Computed values

We ran DFT-r2SCAN on a Zn atom (bonded to 4 O; 3.94 Å from the defect) at interstitial H (charge -1; as a hydroxyl; nearest metals Zn at 2.3 Å, Ga at 2.4 Å, Ga at 2.5 Å, Zn at 2.6 Å and Ga at 3.3 Å) in amorphous ternary oxide containing gallium and zinc in a mole ratio of 2 to 1 (remark: not checked against measurements; a learned potential made the glass; it may ionize in a larger cell; metals trap two of the electrons; without the cell's charged background, about 0.2 eV higher per unit of positive charge; with the core hole its sign may differ) and found that its Zn 1s binding energy shift in the initial-state approximation, relative to the Zn mean in the pristine film is 0.26 eV and its initial-state Zn 1s core-level binding energy shift relative to the same atom in the defect-free structure is -0.30 eV.

We ran DFT-r2SCAN on a Zn atom (neighbours O at 1.97, 1.98, 2.07, 2.23 and 2.29 Å; nearest metal Zn at 2.88 Å; 2.5 Å from the defect) at interstitial H (charge +1; as a hydroxyl; nearest metals Zn at 2.3 Å, Zn at 2.4 Å, Zn at 2.5 Å, Ga at 2.8 Å and Zn at 2.8 Å) in amorphous InGaZnO_x (In/Ga/Zn molar ratio 1/3/6) (remark: not checked against measurements; a learned potential made the glass; without the cell's charged background, about 0.2 eV higher per unit of positive charge; with the core hole its sign may differ) and found that its Zn 1s binding energy shift in the initial-state approximation, relative to the Zn mean in the pristine film is 0.32 eV and its initial-state Zn 1s core-level binding energy shift relative to the same atom in the defect-free structure is 0.48 eV.

We ran DFT-r2SCAN on a Zn atom (bonded to 4 O; 2.12 Å from the defect) at an O vacancy (charge +2; the missing O was bonded to 4 Zn; nearest metals Zn at 1.9 Å, Zn at 2.0 Å, Zn at 2.1 Å, Zn at 2.9 Å and Zn at 3.3 Å) in amorphous ternary oxide containing indium and zinc in a mole ratio of 1 to 5 (remark: not checked against measurements; a learned potential made the glass; without the cell's charged background, about 0.2 eV higher per unit of positive charge; with the core hole its sign may differ) and found that its Zn 1s binding energy shift in the initial-state approximation, relative to the Zn mean in the pristine film is -0.12 eV and its initial-state Zn 1s core-level binding energy shift relative to the same atom in the defect-free structure is -0.27 eV.

When a Zn atom (bonded to 5 O; 3.78 Å from the defect) at interstitial H (charge +1; as a hydroxyl; nearest metals Zn at 2.3 Å, Zn at 2.4 Å, In at 2.7 Å, Zn at 2.9 Å and In at 2.9 Å) in amorphous ternary oxide containing indium and zinc in a mole ratio of 2 to 1 is calculated with DFT-r2SCAN (remark: not checked against measurements; a learned potential made the glass; without the cell's charged background, about 0.2 eV higher per unit of positive charge; with the core hole its sign may differ), the Zn 1s binding energy shift in the initial-state approximation, relative to the Zn mean in the pristine film is 0.12 eV and the initial-state Zn 1s core-level binding energy shift relative to the same atom in the defect-free structure is -0.14 eV.

We ran DFT-r2SCAN on a Zn atom (bonded to 4 O; 3.43 Å from the defect) at interstitial H (charge -1; as H on metal; nearest metals Zn at 1.9 Å, In at 1.9 Å, Zn at 1.9 Å, Zn at 3.2 Å and Zn at 3.2 Å) in amorphous ternary oxide containing indium and zinc in a mole ratio of 1 to 2 (remark: not checked against measurements; a learned potential made the glass; usually not the lowest form at this charge; includes a lasting rearrangement of the glass; without the cell's charged background, about 0.2 eV higher per unit of positive charge; with the core hole its sign may differ) and found that its Zn 1s binding energy shift in the initial-state approximation, relative to the Zn mean in the pristine film is -0.17 eV and its initial-state Zn 1s core-level binding energy shift relative to the same atom in the defect-free structure is -0.07 eV.

We ran DFT-r2SCAN on a Zn atom (bonded to 4 O; 3.91 Å from the defect) at an O vacancy holding one H (charge -1; as H on metal; the missing O was bonded to 1 In, 1 Ga and 2 Zn; nearest metals Ga at 1.7 Å, Zn at 1.9 Å, In at 2.1 Å, Zn at 2.2 Å and Zn at 3.4 Å) in amorphous InGaZnO4 (cooled at 270 K/ps) (remark: not checked against measurements; a learned potential made the glass; metals trap two of the electrons, and in HSE06 such forms are almost never as stable as charge +1; without the cell's charged background, about 0.2 eV higher per unit of positive charge; with the core hole its sign may differ) and found that its Zn 1s binding energy shift in the initial-state approximation, relative to the Zn mean in the pristine film is 0.55 eV and its initial-state Zn 1s core-level binding energy shift relative to the same atom in the defect-free structure is 0.05 eV.

We ran DFT-r2SCAN on a Zn atom (bonded to 4 O; 2.93 Å from the defect) at an O vacancy holding one H (charge -1; as H on metal; the missing O was bonded to 3 In and 1 Zn; nearest metals In at 1.6 Å, In at 2.0 Å, Zn at 2.3 Å, In at 2.7 Å and In at 3.6 Å) in amorphous In-Zn oxide (In:Zn = 1:3) (remark: not checked against measurements; a learned potential made the glass; it may ionize in a larger cell; metals trap two of the electrons, and in HSE06 such forms are almost never as stable as charge +1; without the cell's charged background, about 0.2 eV higher per unit of positive charge; with the core hole its sign may differ) and found that its Zn 1s binding energy shift in the initial-state approximation, relative to the Zn mean in the pristine film is -0.15 eV and its initial-state Zn 1s core-level binding energy shift relative to the same atom in the defect-free structure is -0.02 eV.

We ran DFT-r2SCAN on a Zn atom (bonded to 4 O; 3.16 Å from the defect) at interstitial H (charge -1; as H on metal; nearest metals Zn at 1.6 Å, Zn at 1.6 Å, Zn at 2.8 Å, Zn at 2.9 Å and Zn at 3.2 Å) in amorphous ternary oxide containing gallium and zinc in a mole ratio of 1 to 5 (remark: not checked against measurements; a learned potential made the glass; usually not the lowest form at this charge; includes a lasting rearrangement of the glass; without the cell's charged background, about 0.2 eV higher per unit of positive charge; with the core hole its sign may differ) and found that its Zn 1s binding energy shift in the initial-state approximation, relative to the Zn mean in the pristine film is -0.18 eV and its initial-state Zn 1s core-level binding energy shift relative to the same atom in the defect-free structure is 0.02 eV.

When a Zn atom (bonded to 4 O; 3.40 Å from the defect) at an O vacancy (charge +2; the missing O was bonded to 1 In and 2 Zn; nearest metals Zn at 1.9 Å, Zn at 2.2 Å, Zn at 2.6 Å, In at 3.0 Å and In at 3.4 Å) in amorphous InGaZnO_x (In/Ga/Zn molar ratio 1/1/4) is calculated with DFT-r2SCAN (remark: not checked against measurements; a learned potential made the glass; without the cell's charged background, about 0.2 eV higher per unit of positive charge; with the core hole its sign may differ), the Zn 1s binding energy shift in the initial-state approximation, relative to the Zn mean in the pristine film is -0.23 eV and the initial-state Zn 1s core-level binding energy shift relative to the same atom in the defect-free structure is 0.25 eV.

When a Zn atom (neighbours O at 1.90, 1.95 and 2.01 Å; H at 1.66 Å; nearest metal Zn at 2.81 Å; 1.66 Å from the defect) at an O vacancy holding one H (charge -1; as H on metal; the missing O was bonded to 4 Zn; nearest metals Zn at 1.7 Å, Zn at 2.0 Å, Zn at 2.3 Å, Zn at 2.7 Å and Zn at 3.3 Å) in amorphous ternary oxide containing gallium and zinc in a mole ratio of 1 to 2 is calculated with DFT-r2SCAN (remark: not checked against measurements; a learned potential made the glass; it may ionize in a larger cell; metals trap two of the electrons, and in HSE06 such forms are almost never as stable as charge +1; includes a lasting rearrangement of the glass; without the cell's charged background, about 0.2 eV higher per unit of positive charge; with the core hole its sign may differ), the Zn 1s binding energy shift in the initial-state approximation, relative to the Zn mean in the pristine film is 0.64 eV and the initial-state Zn 1s core-level binding energy shift relative to the same atom in the defect-free structure is 0.60 eV.

When a Zn atom (bonded to 4 O; to 5 O without the defect; 3.72 Å from the defect) at interstitial H (charge -1; as H on metal; nearest metals Zn at 1.7 Å, Ga at 1.9 Å, Zn at 2.4 Å, Ga at 2.5 Å and In at 3.4 Å) in amorphous InGaZnO_x (In/Ga/Zn molar ratio 1/2/1) is calculated with DFT-r2SCAN (remark: not checked against measurements; a learned potential made the glass; usually not the lowest form at this charge; without the cell's charged background, about 0.2 eV higher per unit of positive charge; with the core hole its sign may differ), the Zn 1s binding energy shift in the initial-state approximation, relative to the Zn mean in the pristine film is -0.20 eV and the initial-state Zn 1s core-level binding energy shift relative to the same atom in the defect-free structure is -0.08 eV.

When a Zn atom (bonded to 5 O; 3.95 Å from the defect) at interstitial H (charge -1; as H on metal; nearest metals In at 1.9 Å, In at 2.1 Å, Zn at 2.7 Å, Zn at 2.9 Å and In at 3.1 Å) in amorphous InGaZnO_x (In/Ga/Zn molar ratio 5/1/6) is calculated with DFT-r2SCAN (remark: not checked against measurements; a learned potential made the glass; usually not the lowest form at this charge; without the cell's charged background, about 0.2 eV higher per unit of positive charge; with the core hole its sign may differ), the Zn 1s binding energy shift in the initial-state approximation, relative to the Zn mean in the pristine film is -0.19 eV and the initial-state Zn 1s core-level binding energy shift relative to the same atom in the defect-free structure is 0.02 eV.

When a Zn atom (bonded to 4 O; 3.16 Å from the defect) at an O vacancy with one H 3.0 Å away (charge -1; as H on metal; the missing O was bonded to 1 Ga and 2 Zn; the metals nearest to the vacant site are Ga at 1.6 Å, Zn at 1.7 Å, Zn at 2.0 Å, Zn at 3.0 Å and Zn at 3.2 Å) in amorphous InGaZnO_x (In/Ga/Zn molar ratio 5/1/3) is calculated with DFT-r2SCAN (remark: not checked against measurements; a learned potential made the glass; it may ionize in a larger cell; metals trap two of the electrons, and in HSE06 such forms are almost never as stable as charge +1; without the cell's charged background, about 0.2 eV higher per unit of positive charge; with the core hole its sign may differ), the Zn 1s binding energy shift in the initial-state approximation, relative to the Zn mean in the pristine film is 0.35 eV and the initial-state Zn 1s core-level binding energy shift relative to the same atom in the defect-free structure is -0.06 eV.

We ran DFT-r2SCAN on a Zn atom (neighbours O at 1.99, 2.00 and 2.01 Å; H at 1.60 Å; nearest metal Zn at 2.66 Å; 1.6 Å from the defect) at interstitial H (charge -1; as H on metal; nearest metals Zn at 1.6 Å, Zn at 1.9 Å, Ga at 2.5 Å, Zn at 2.6 Å and Ga at 3.0 Å) in amorphous In-Ga-Zn oxide (In:Ga:Zn = 1:1:2) (remark: not checked against measurements; a learned potential made the glass; usually not the lowest form at this charge; without the cell's charged background, about 0.2 eV higher per unit of positive charge; with the core hole its sign may differ) and found that its Zn 1s binding energy shift in the initial-state approximation, relative to the Zn mean in the pristine film is 0.41 eV and its initial-state Zn 1s core-level binding energy shift relative to the same atom in the defect-free structure is 0.32 eV.

When a Zn atom (bonded to 4 O; to 5 O without the defect; 2.13 Å from the defect) at interstitial H (charge -1; as a hydroxyl; nearest metals Zn at 2.1 Å, Zn at 2.3 Å, Zn at 2.4 Å, In at 2.5 Å and In at 2.7 Å) in amorphous InGaZnO_x (In/Ga/Zn molar ratio 2/1/3) is calculated with DFT-r2SCAN (remark: not checked against measurements; a learned potential made the glass; the structure isn't a minimum in HSE06; metals trap two of the electrons, and in HSE06 such forms are almost never as stable as charge +1; includes a lasting rearrangement of the glass; without the cell's charged background, about 0.2 eV higher per unit of positive charge; with the core hole its sign may differ), the Zn 1s binding energy shift in the initial-state approximation, relative to the Zn mean in the pristine film is -0.14 eV and the initial-state Zn 1s core-level binding energy shift relative to the same atom in the defect-free structure is 0.31 eV.

When a Zn atom (bonded to 4 O; 3.04 Å from the defect) at interstitial H (charge -1; as a hydroxyl; nearest metals Ga at 2.5 Å, In at 2.6 Å, Zn at 2.6 Å, Zn at 3.0 Å and In at 3.1 Å) in amorphous InGaZnO_x (In/Ga/Zn molar ratio 3/2/1) is calculated with DFT-r2SCAN (remark: not checked against measurements; a learned potential made the glass; it may ionize in a larger cell; metals trap two of the electrons, and in HSE06 such forms are almost never as stable as charge +1; includes a lasting rearrangement of the glass; without the cell's charged background, about 0.2 eV higher per unit of positive charge; with the core hole its sign may differ), the Zn 1s binding energy shift in the initial-state approximation, relative to the Zn mean in the pristine film is 0.21 eV and the initial-state Zn 1s core-level binding energy shift relative to the same atom in the defect-free structure is 0.01 eV.